Computed values

hydroxylated α-cristobalite SiO2(101) (single silanols, 4.9 OH/nm²), C atom (in a molecule with no bond to the surface; bonded to 3 H and C) of intact adsorbed HNEtMe, adsorbate coverage of 0.61 per nm² / HSE06 ΔSCF on r²SCAN+rVV10 geometries (remark: not checked against measurements; at best metastable, as a reacted form is lower) / core-level C 1s binding-energy shift (relative to C bonded to 3 H and C in gaseous HNEtMe) -0.24 eV